First-principles data

WMoS2Se2 [P2/m], sheet, 2 layers | HSE06+D3 | mean distance to the closest neighbouring atom: 2.428 Å | thickness between the outermost atoms: 9.614 Å | mean spacing of neighbouring layers: 6.344 Å